First-principles data

When In(101) on a K₃Sb(0001) substrate is calculated with r²SCAN+rVV10, the minimum distance across the interface d_min is 2.90 Å and the interface dipole potential is 2.36 eV. When YZn(100) on a cubic ZnS(100) substrate is calculated with r²SCAN+rVV10, the minimum distance across the interface d_min is 2.61 Å and the interface dipole potential is -2.86 eV. When Ac(111) on a Zn₃Mo₂O₉(001) substrate is calculated with r²SCAN+rVV10, the minimum distance across the interface d_min is 2.28 Å and the interface dipole potential is -1.40 eV. When Ag(111) on a PbF₂(111) substrate, lattice match 3 is calculated with r²SCAN+rVV10, the minimum distance across the interface d_min is 2.59 Å and the interface dipole potential is 0.463 eV.